DFT results

rev-vdW-DF2 run on CO2 adsorbed on Ru(0001) precovered with 9.8 CO per nm², 1.02 nm² cell finished: d_max(O-C) within the adsorbate = 1.18 Å
rev-vdW-DF2 run on Cu(hfac)(vtms) adsorbed on Al-terminated θ-CuAl2(001) precovered with 15.9 Al per nm², 1.83 nm² cell, hfac: hexafluoroacetylacetonate, vtms: vinyltrimethylsilane, SiC5H12 (remark: the surface itself rearranges; a bond is so stretched that an adsorbate may be little more than its pieces; an adsorbed state may be short-lived; it may split as it lands) finished: d_max(O-C) within the adsorbate = 1.43 Å, d_max(C-F) within the adsorbate = 1.37 Å
rev-vdW-DF2 run on CO2 adsorbed on Rh(111) precovered with 6.0 CO per nm², 1.01 nm² cell finished: d_max(O-C) within the adsorbate = 1.18 Å